Calculations on Cu(C2H4NO2)(H2O)(aq) + C2H4NO2⁻ = Cu(C2H4NO2)2⁻ + H2O (ligand, in any protonation state: glycinate) with r²SCAN-D4/SMD//B3LYP-D4 with no outer waters (remark: the same calculation in ωB97M-V/SMD missed its lab check; the method's mean absolute error on like measurements is 8.8 log units) yield a log K for binding at 25 °C of 7.8.

With r²SCAN-D4/SMD//B3LYP-D4 with 12 explicit outer waters, we obtain for the aqueous equilibrium [ZrF(H2O)7]³⁺ + F⁻ ⇌ [ZrF2(H2O)6]²⁺ + H2O (remark: the same calculation in ωB97M-V/SMD missed its lab check; the method's mean absolute error on like measurements is 1.9 log units) a log K for binding at 25 °C of 8.4.

Calculations on ligand substitution in water (C6H4O2²⁻ + [Fe(H2O)6]³⁺ ⇌ [Fe(C6H4O2)(H2O)4]⁺ + 2 H2O) (ligand, in any protonation state: catecholate) with ωB97M-V/SMD//B3LYP-D4 with 12 explicit outer waters (remark: this method missed its lab check; the method's mean absolute error on like measurements is 1.8 log units; a ligand is largely a radical, so the oxidation state is only formal) yield a log K for binding at 25 °C of 22.7 and a standard free energy of reaction (ΔG°_r, 25 °C) of -129.5 kJ/mol.

With LC-ωPBE-D3(BJ)/SMD//B3LYP-D4 with no outer waters, we obtain for the reaction [Au(H2O)2]⁺ + C3H3N2⁻ ⇌ [Au(C3H4N2)(OH)] + H2O in water (ligand, in any protonation state: pyrazole) (remark: the same calculation in ωB97M-V/SMD missed its lab check; the method's mean absolute error on like measurements is 8.8 log units) a log K for binding at 25 °C of 29.2.

With PBE0-D3(BJ)/SMD//B3LYP-D4 with no outer waters, we obtain for the complexation equilibrium [Ni(H2O)6]²⁺ + CH2N5⁻ ⇌ [Ni(CH2N5)(H2O)5]⁺ + H2O in water (ligand, in any protonation state: 5-aminotetrazolate) (remark: the same calculation in ωB97M-V/SMD missed its lab check; the method's mean absolute error on like measurements is 8.8 log units) a log K for binding at 25 °C of 7.5.

With DLPNO-CCSD(T)/CBS//B3LYP-D4 plus ωB97M-V/SMD solvation with no outer waters, we obtain for ligand substitution in water (C3H2O4²⁻ + [Sc(H2O)7]³⁺ ⇌ [Sc(C3H2O4)(H2O)4]⁺ + 3 H2O) (ligand, in any protonation state: malonate) (remark: the same calculation in ωB97M-V/SMD missed its lab check; the method's mean absolute error on like measurements is 9.5 log units) a log K for binding at 25 °C of 24.6.

Calculations on Cu(C3H4N2)(OH)(aq) + C3H3N2⁻ = Cu(C3H3N2)2⁻ + H2O (ligand, in any protonation state: pyrazole) with ωB97M-V/SMD//B3LYP-D4 with no outer waters (remark: this method missed its lab check; the method's mean absolute error on like measurements is 8.1 log units) yield a log K for binding at 25 °C of 8.7 and a standard free energy of reaction (ΔG°_r, 25 °C) of -49.7 kJ/mol.

Calculations on the displacement of 4 H2O from [Zn(H2O)6]²⁺(aq) by C3H5NO2S²⁻(aq) to form [Zn(C3H5NO2S)(H2O)2](aq) (ligand, in any protonation state: L-cysteinate) with r²SCAN-D4/SMD//B3LYP-D4 with no outer waters (remark: the same calculation in ωB97M-V/SMD missed its lab check; the method's mean absolute error on like measurements is 8.8 log units) yield a log K for binding at 25 °C of 26.5.

Calculations on the aqueous equilibrium [Zn(NH2OH)(H2O)5]²⁺ + NH2OH ⇌ [Zn(NH2OH)2(H2O)4]²⁺ + H2O (ligand, in any protonation state: hydroxylamine) with ωB97M-V/SMD//B3LYP-D4 with 12 explicit outer waters (remark: this method missed its lab check; the method's mean absolute error on like measurements is 1.8 log units) yield a log K for binding at 25 °C of 3.8 and a standard free energy of reaction (ΔG°_r, 25 °C) of -21.8 kJ/mol.

With ωB97M-V/SMD//B3LYP-D4 with no outer waters, we obtain for the formation of [In(C3H11N2)(OH)(H2O)4]³⁺ from [In(H2O)6]³⁺ and C3H10N2 in water with loss of H2O (ligand, in any protonation state: 1,3-diaminopropane) (remark: this method missed its lab check; the method's mean absolute error on like measurements is 8.1 log units) a log K for binding at 25 °C of 14.8 and a standard free energy of reaction (ΔG°_r, 25 °C) of -84.2 kJ/mol.

With ωB97M-V/SMD//B3LYP-D4 with 12 explicit outer waters plus a DLPNO-CCSD(T) correction found without them, we obtain for [Au(H2O)4]³⁺ + C3H3N2⁻ ⇌ [Au(C3H4N2)(OH)(H2O)2]²⁺ + H2O in water (ligand, in any protonation state: pyrazole) (remark: the same calculation in ωB97M-V/SMD missed its lab check; the method's mean absolute error on like measurements is 2.3 log units) a log K for binding at 25 °C of 29.7.

Calculations on the reaction [Bi(H2O)8]³⁺ + HO2⁻ ⇌ [Bi(H2O2)(OH)(H2O)4]²⁺ + 3 H2O in aqueous solution (ligand, in any protonation state: peroxide) with DLPNO-CCSD(T)/CBS//B3LYP-D4 plus ωB97M-V/SMD solvation with no outer waters (remark: the same calculation in ωB97M-V/SMD missed its lab check; the method's mean absolute error on like measurements is 9.5 log units) yield a log K for binding at 25 °C of 20.9.

With ωB97M-V/SMD//B3LYP-D4 with no outer waters, we obtain for the aqueous equilibrium [Cu(CN)2(H2O)2]⁻ + CN⁻ ⇌ [Cu(CN)3]²⁻ + 2 H2O (ligand, in any protonation state: cyanide) (remark: this method missed its lab check; the method's mean absolute error on like measurements is 8.1 log units) a log K for binding at 25 °C of 8.7 and a standard free energy of reaction (ΔG°_r, 25 °C) of -49.7 kJ/mol.

Calculations on ligand substitution in water (C4H2O4²⁻ + [Ga(H2O)6]³⁺ ⇌ [Ga(C4H2O4)(H2O)4]⁺ + 2 H2O) (ligand, in any protonation state: maleate) with PBE0-D3(BJ)/SMD//B3LYP-D4 with 12 explicit outer waters (remark: the same calculation in ωB97M-V/SMD missed its lab check; the method's mean absolute error on like measurements is 2.2 log units) yield a log K for binding at 25 °C of 9.4.

With ωB97M-V/SMD//B3LYP-D4 with no outer waters, we obtain for the aqueous equilibrium [Cd(H2O)7]²⁺ + C4H4O6²⁻ ⇌ [Cd(C4H4O6)(H2O)5] + 2 H2O (ligand, in any protonation state: L-tartrate) (remark: this method missed its lab check; the method's mean absolute error on like measurements is 8.1 log units) a log K for binding at 25 °C of 6.9 and a standard free energy of reaction (ΔG°_r, 25 °C) of -39.6 kJ/mol.

With r²SCAN-D4/SMD//B3LYP-D4 with no outer waters, we obtain for the aqueous complexation of [Ga(C6H4O2)(H2O)4]⁺ by C6H4O2²⁻ yielding [Ga(C6H4O2)2(H2O)]⁻ + 3 H2O (ligand, in any protonation state: catecholate) (remark: the same calculation in ωB97M-V/SMD missed its lab check; the method's mean absolute error on like measurements is 8.8 log units) a log K for binding at 25 °C of 33.4.